Simulation summary

crystal & space group & case & method & remark & result \\
\hline
Sc3SiN & - & (100) film, about 9 Å thick (on the ordered crystal's own axes) & r²SCAN & - & DOS within ~0.2 eV of E$_F$ 0.843 states/eV per atom \\
tetragonal Ti$_3$InAl$_2$ & P4/mmm, No. 123 & - & HSE & - & DOS within ~0.2 eV of E$_F$ 0.508 states/eV per atom \\
tetragonal Nb$_4$N$_5$ (110) & I4/m, No. 87 & 19.3 Å film & WC & - & DOS within ~0.2 eV of E$_F$ 0.220 states/eV per atom \\
BaGa$_2$Al$_4$ & - & film, in (110) orientation,, about 9 Å thick (on the ordered crystal's own axes), with Ge for the outermost Ga & GGA-PBEsol & doubtful & DOS within ~0.2 eV of E$_F$ 0.265 states/eV per atom \\
tetragonal YIr$_4$Ga$_6$ (001) & I-42m, No. 121 & 9.2 Å film & r²SCAN & - & DOS within ~0.2 eV of E$_F$ 0.497 states/eV per atom \\
orthorhombic NiCu$_5$Al$_6$ (010) & Cmmm, No. 65 & 12.3 Å film & HSE & - & DOS within ~0.2 eV of E$_F$ 0.156 states/eV per atom \\
Ir$_2$CoZn & - & film, in (110) orientation,, about 8 Å thick, with Ru for the outermost Co & GGA-PBEsol & - & DOS within ~0.2 eV of E$_F$ 1.245 states/eV per atom; spin polarization near the Fermi level -15.62 %; maximum local spin moment 1.204 Bohr magnetons \\
tetragonal MgNbPt$_2$ (110) & P4/mmm, No. 123 & 4.0 Å film & GGA-PBEsol & - & DOS within ~0.2 eV of E$_F$ 0.794 states/eV per atom \\
orthorhombic V$_3$W$_2$Mo$_3$ & Immm, No. 71 & - & r2SCAN+SOC & - & DOS within ~0.2 eV of E$_F$ 0.531 states/eV per atom \\
orthorhombic Ca$_7$Pd$_2$Au$_2$ (010) & Imm2, No. 44 & 7.6 Å film & HSE & - & DOS within ~0.2 eV of E$_F$ 0.609 states/eV per atom \\
orthorhombic MoPt$_2$ (100) & Immm, No. 71 & 8.2 Å film & HSE & - & DOS within ~0.2 eV of E$_F$ 0.446 states/eV per atom \\
Co$_2$Ni$_2$Cu & - & film, in (10-10) orientation,, about 8 Å thick (on the ordered crystal's own axes), with Pd for the outermost Ni & GGA-PBEsol & - & DOS within ~0.2 eV of E$_F$ 1.014 states/eV per atom; spin polarization near the Fermi level -64.76 %; maximum local spin moment 1.922 Bohr magnetons \\
tetragonal UFeAs$_2$ & P4/nmm, No. 129 & - & MS-PBEl & - & DOS within ~0.2 eV of E$_F$ 1.235 states/eV per atom; spin polarization near the Fermi level 38.13 %; maximum local spin moment 0.742 Bohr magnetons \\
tetragonal ZrNb$_2$Mo (110) & P4/mmm, No. 123 & 6.8 Å film & HSE03 & - & DOS within ~0.2 eV of E$_F$ 1.019 states/eV per atom \\
Ga3NPSb & Cm & - & GGA-PBEsol & - & DOS within ~0.2 eV of E$_F$ 0.138 states/eV per atom; arithmetic mean of the Voigt and Reuss shear moduli 44.44 GPa; Young's modulus E in the Hill approximation 113.5 GPa; polycrystalline Poisson's ratio ν (Hill average) 0.277; estimated Vickers hardness (empirical correlation) 6.710 GPa; polycrystalline longitudinal sound velocity 5.120 km s⁻¹ \\
orthorhombic LaFe$_2$C$_2$ & Fddd, No. 70 & - & GGA-PBEsol & - & DOS within ~0.2 eV of E$_F$ 0.558 states/eV per atom \\
rhombohedral Ta$_7$Mo (11-20) & R-3m, No. 166 & 4.6 Å film & GGA-PBEsol & doubtful & DOS within ~0.2 eV of E$_F$ 1.332 states/eV per atom \\
rhombohedral CoCu$_5$Sn$_6$ (11-20) & R-3, No. 148 & 3.5 Å film & HSE & doubtful & DOS within ~0.2 eV of E$_F$ 0.373 states/eV per atom \\
tetragonal SrCo$_2$Ga$_2$ (100) & I4/mmm, No. 139 & 8.3 Å film & mBEEF & doubtful & DOS within ~0.2 eV of E$_F$ 0.523 states/eV per atom; spin polarization near the Fermi level -24.90 % \\
PuAl4 & Imma & (100) surface, 4.4 Å film & r²SCAN & not the ground state & DOS within ~0.2 eV of E$_F$ 0.805 states/eV per atom; spin polarization near the Fermi level 33.44 %; maximum local spin moment 5.416 Bohr magnetons \\
hexagonal NbPdSi & P-62m, No. 189 & - & HSE12s & - & DOS within ~0.2 eV of E$_F$ 0.718 states/eV per atom \\
hexagonal MnPt$_3$ (0001) & P6$_3$/mmc, No. 194 & 4.5 Å film & GAM & - & DOS within ~0.2 eV of E$_F$ 0.946 states/eV per atom; maximum local spin moment 4.198 Bohr magnetons \\
tetragonal FeRhPd (100) & P4/nmm, No. 129 & 4.0 Å film & r²SCAN & - & DOS within ~0.2 eV of E$_F$ 0.904 states/eV per atom; spin polarization near the Fermi level -40.93 %; maximum local spin moment 3.390 Bohr magnetons \\
Ti2Co2Pd & P4/mbm & - & HSE12s & - & DOS within ~0.2 eV of E$_F$ 0.711 states/eV per atom \\
Hf5N4 & I4/m & (100) surface, 10.6 Å film & r²SCAN & - & DOS within ~0.2 eV of E$_F$ 0.474 states/eV per atom \\
trigonal Mn$_2$Fe$_5$Co & P3m1, No. 156 & - & HSE & - & DOS within ~0.2 eV of E$_F$ 0.747 states/eV per atom \\
monoclinic Ti$_5$MoC$_6$ (010) & C2/m, No. 12 & 4.6 Å film & WC & - & DOS within ~0.2 eV of E$_F$ 0.575 states/eV per atom \\
cubic VMo (110) & Pm-3m, No. 221 & 10.7 Å film & vdW-DF3-opt2 & - & DOS within ~0.2 eV of E$_F$ 0.928 states/eV per atom \\
tetragonal Ca$_5$Ag$_4$Zn (110) & P4/mmm, No. 123 & 7.8 Å film & GGA-PBEsol & doubtful & DOS within ~0.2 eV of E$_F$ 0.719 states/eV per atom \\
rhombohedral SrLaTeSe (11-20) & R3m, No. 160 & 11.0 Å film & r²SCAN & - & DOS within ~0.2 eV of E$_F$ 0.511 states/eV per atom \\
MgSc3Fe2 & P4/mmm & (101) surface, 11.9 Å film & LDA & doubtful: the result may owe much to the strain of another method's geometry & DOS within ~0.2 eV of E$_F$ 1.108 states/eV per atom; spin polarization near the Fermi level -26.79 % \\
hexagonal BaCaNi$_4$Ge$_2$ & P-6m2, No. 187 & - & r²SCAN & - & DOS within ~0.2 eV of E$_F$ 0.644 states/eV per atom \\